{"compound": "reduced-density amorphous InGaZnO4 (ρ = 4.75 g cm⁻³)", "system": "O atom (bonded to 2 In and 1 Ga; 3.87 Å from the defect) at interstitial H (charge +1; as a hydroxyl; nearest metals Zn at 2.5 Å, In at 2.6 Å, Zn at 2.6 Å, In at 2.8 Å and In at 3.0 Å)", "method": "r2SCAN", "remark": "not checked against measurements; a learned potential made the glass; without the cell's charged background, about 0.2 eV higher per unit of positive charge; with the core hole its sign may differ", "O 1s binding energy shift in the initial-state approximation, relative to the O mean in the pristine film [eV]": -0.20, "defect-induced initial-state shift in the O 1s binding energy of the same atom [eV]": -0.04}